First-principles data

| Formula | Space group | Case | Functional | Electronic density of states near the Fermi level (within about 0.4 eV) [states/eV per atom] | Degree of spin polarisation around EF [%] | Maximum site-projected spin moment [μ_B] |
|---|---|---|---|---|---|---|
| L12 CrPt3 | Pm-3m, cubic | substitutional aluminum on the platinum site, site fraction 1/24 | PBEsol | 0.945 | 67.25 | 2.845 |
| TiAu2 | I4/mmm, tetragonal | - | r2SCAN+D3(BJ) | 0.496 | 42.24 | 0.471 |